Calculated properties

Crystal, Space group, Theory, Result
UCoGa5, No. 123, r2SCAN meta-GGA, "single-axis rms displacement u_rms (U, 298 K) 0.059 Å; single-axis rms displacement u_rms (Co, 298 K) 0.069 Å; single-axis rms displacement u_rms (Ga, 298 K) 0.086 Å"
BaLaBiNiO6, No. 1, r2SCAN+U, "single-axis rms displacement u_rms (Ba, 298 K) 0.078 Å; single-axis rms displacement u_rms (La, 298 K) 0.085 Å; single-axis rms displacement u_rms (Bi, 298 K) 0.060 Å; single-axis rms displacement u_rms (Ni, 298 K) 0.070 Å; single-axis rms displacement u_rms (O, 298 K) 0.095 Å"
NiPdGaF6, C2/c, r2SCAN+U, "single-axis rms displacement u_rms (Ni, 298 K) 0.104 Å; single-axis rms displacement u_rms (Pd, 298 K) 0.112 Å; single-axis rms displacement u_rms (Ga, 298 K) 0.101 Å; single-axis rms displacement u_rms (F, 298 K) 0.126 Å"
KNaLaTaO5, No. 129, r2SCAN meta-GGA, "single-axis rms displacement u_rms (K, 298 K) 0.162 Å; single-axis rms displacement u_rms (Na, 298 K) 0.096 Å; single-axis rms displacement u_rms (La, 298 K) 0.074 Å; single-axis rms displacement u_rms (Ta, 298 K) 0.069 Å; single-axis rms displacement u_rms (O, 298 K) 0.100 Å"
CaCu3Ti4O12, Im-3, r2SCAN meta-GGA, "single-axis rms displacement u_rms (Ca, 298 K) 0.085 Å; single-axis rms displacement u_rms (Cu, 298 K) 0.068 Å; single-axis rms displacement u_rms (Ti, 298 K) 0.070 Å; single-axis rms displacement u_rms (O, 298 K) 0.070 Å"
SrTaF7, No. 11, r2SCAN meta-GGA, "single-axis rms displacement u_rms (Sr, 298 K) 0.094 Å; single-axis rms displacement u_rms (Ta, 298 K) 0.080 Å; single-axis rms displacement u_rms (F, 298 K) 0.128 Å"
BaSiTeO6, No. 163, r2SCAN meta-GGA, "single-axis rms displacement u_rms (Ba, 298 K) 0.089 Å; single-axis rms displacement u_rms (Si, 298 K) 0.068 Å; single-axis rms displacement u_rms (Te, 298 K) 0.062 Å; single-axis rms displacement u_rms (O, 298 K) 0.082 Å"
Ba3Si4P6, No. 11, r2SCAN meta-GGA, "single-axis rms displacement u_rms (Ba, 298 K) 0.119 Å; single-axis rms displacement u_rms (Si, 298 K) 0.086 Å; single-axis rms displacement u_rms (P, 298 K) 0.100 Å"
Ho2Si2O7, Pnma, r2SCAN meta-GGA, "single-axis rms displacement u_rms (Ho, 298 K) 0.065 Å; single-axis rms displacement u_rms (Si, 298 K) 0.062 Å; single-axis rms displacement u_rms (O, 298 K) 0.082 Å"
tetragonal niobium oxide phosphate, -, r2SCAN meta-GGA, "single-axis rms displacement u_rms (Nb, 298 K) 0.059 Å; single-axis rms displacement u_rms (P, 298 K) 0.065 Å; single-axis rms displacement u_rms (O, 298 K) 0.093 Å"
Ir5Sn7, No. 107, r2SCAN meta-GGA, "single-axis rms displacement u_rms (Ir, 298 K) 0.071 Å; single-axis rms displacement u_rms (Sn, 298 K) 0.074 Å"
SrAl4O7 (strontium dialuminate), No. 15, r2SCAN meta-GGA, "single-axis rms displacement u_rms (Sr, 298 K) 0.085 Å; single-axis rms displacement u_rms (Al, 298 K) 0.070 Å; single-axis rms displacement u_rms (O, 298 K) 0.086 Å"